Simulation summary

crystal, symmetry, case, functional, remark, result, lab value
trigonal In2AlN2As, "P3m1, No. 156", "+2% biaxial strain in the (0001) plane, other dimensions held", revTPSS, -, calculated band gap 0.00 eV, -
tetragonal V2Fe, "I4/mmm, No. 139", -, PET-OMat-S (machine-learned potential), -, volume 12.3 Å³/atom, -
monoclinic Fe3CoMn2, "C2/m, No. 12", -, HSE, -, calculated band gap 0.00 eV, -
monoclinic gadolinium titanate, "C2/m, No. 12", -, CHGNet 0.3.0 (machine-learned potential), -, volume 15.6 Å³/atom, -
monoclinic CsK2Ag3C6, "C2/m, No. 12", -, HSE, -, calculated band gap 3.63 eV, -
tetragonal Ti2CrIr2NiGa2, "P-4m2, No. 115", -, BEEF-vdW, -, volume 14.0 Å³/atom, -
orthorhombic B6NP5, "Pmm2, No. 25", -3% biaxial strain in the (001) plane, GFN1-xTB (tight binding), -, volume 10.4 Å³/atom, -
monoclinic K6Na6BiSb3, "Cm, No. 8", -, GGA-PBEsol, doubtful: the gap is so narrow that the bands may be inverted, electron effective mass 0.07 m_e, -
rhombohedral GaCoF6, "R-3, No. 148", at 10 GPa, GGA-PBEsol, -, volume 10.2 Å³/atom, -
Mg2ZnCdO4, P-1, -, r²SCAN, -, median energy of the optical transitions 9.233 eV; energy relative to the C2/m order 3.979 meV/atom, -
rhombohedral COSe, "R3m, No. 160", "+4.5% biaxial strain in the (10-10) plane, other dimensions held", rVV10, doubtful, hole mass (harmonic mean over directions) 2.231 m_e, -
orthorhombic dicalcium ruthenate, "Cmce, No. 64", at 8 GPa, HSE, -, magnetic moment 0.29 μB/atom, -
CdHgZn4O6, P3m1, -, r²SCAN, -, formation energy -1.29 eV/atom, -
rhombohedral GST124, "R3m, No. 160", -1.2% uniaxial strain along [11-20], rev-vdW-DF2, -, lattice constant a 4.245 Å; lattice constant c 42.75 Å; density 6.219 g/cm³; mean distance to the nearest neighbour 2.979 Å; shortest distance from Sb to its first shell of neighbours 3.000 Å; longest distance from Sb to its first shell of neighbours 3.187 Å, "unstrained GeSb2Te4 (stable, layered, R-3m): density 6.467 g/cm³ (calculated from lattice parameters)"
hexagonal KSrGeO3F, "P-6m2, No. 187", -, LDA, -, formation energy -2.53 eV/atom, -
orthorhombic Y2Pt, "Pnma, No. 62", +1% biaxial strain in the (100) plane, r²SCAN, -, volume 25.4 Å³/atom, -
tetragonal BaCrS2, "P4/nmm, No. 129", +1.5% biaxial strain in the (001) plane, WC, -, density of states within about 0.2 eV of the Fermi level 0.137 states/eV per atom; spin polarisation near the Fermi level 74.64 %; largest spin moment on one atom 3.659 μB, -
triclinic K2SrZn2Se3S, "P1, No. 1", P1 order with 41% unlike pairs, SevenNet-0 (machine-learned potential), -, energy relative to the Cm order -4.110 meV/atom, -
rhombohedral Cs2LuScS4, "R-3m, No. 166", -, r²SCAN, -, bulk modulus 49 GPa, -
scheelite strontium tungstate, -, -, GW (G₀W₀@HSE06), -, calculated band gap 7.12 eV, -
TiCr2Co9, P4/mmm, -, MACE-MPA-0 (machine-learned potential), -, formation energy -0.06 eV/atom, -
hexagonal vanadium monoselenide, "P63/mmc, No. 194", +1% biaxial strain in the (0001) plane, r²SCAN, not the ground state, "spin polarisation near the Fermi level 30.95 %; largest spin moment on one atom 2.722 μB; energy relative to the unstrained cell 1.840 meV/atom; mean in-plane stress, positive in tension 1.513 GPa", -
γ-iron disilicide, -, +3% shear strain between [110] and [001], r²SCAN, -, mean distance to the nearest neighbour 2.309 Å; shortest distance from Fe to its first shell of neighbours 2.309 Å; longest distance from Fe to its first shell of neighbours 2.318 Å, -
Cd2ZnS2Se, P3m1, at 1.5 GPa, WC, -, electron effective mass 0.09 m_e, -
monoclinic PbMg2Zn2SeTe4, "Cm, No. 8", -, PET-OMat-S+D3(BJ) (machine-learned potential), -, shear modulus (Hill average) 15.33 GPa; Young's modulus (Hill average) 40.76 GPa; Poisson's ratio (Hill average) 0.329; longitudinal speed of sound in a polycrystal 3.351 km/s; transverse speed of sound in a polycrystal 1.691 km/s; elastic Debye temperature 181.2 K, -
orthorhombic Na2H11PO8, "Pmn21, No. 31", "+3% uniaxial strain along [100], other dimensions held", CAM-B3LYP, -, calculated band gap 10.15 eV, -
InGaAl3O8, Cm, -, WC, "doubtful: the average over energy may be far from the value at the Fermi level itself, and can even change the other way", density of states within about 0.4 eV of the Fermi level 0.424 states/eV per atom, -
tetragonal SrZnBiSb, "I4/mmm, No. 139", -, GGA-PBEsol, -, formation energy -0.54 eV/atom, -
rhombohedral Au6In5Bi, "R32, No. 155", +4.5% uniaxial strain along [1-100], optB86b-vdW, -, density of states within about 0.4 eV of the Fermi level 0.386 states/eV per atom, -
orthorhombic In7AlP8, "Pmm2, No. 25", -, PET-MAD-S 1.6 (machine-learned potential), without LO-TO splitting, highest zone-center phonon 413 cm-1, -
D03 Fe3Ga, -, -, GGA-PBEsol, -, bulk modulus 203 GPa, -
tetragonal RbMnBi, "P4/nmm, No. 129", -, DD-RSH-CAM, -, magnetic moment 0.00 μB/atom, -